Calculated properties

| compound | symmetry | system | theory | remark | largest local magnetic moment (spin contribution) [μ_B] |
|---|---|---|---|---|---|
| NiNa₂Mn₂O₆ | No. 146 | on the lattice of NiAg2Mn2O6 | PBEsol | - | 2.698 |
| SrCo2O3 | Cmmm | +3.38% shear strain between [001] and [010] | PBEsol | doubtful | 1.162 |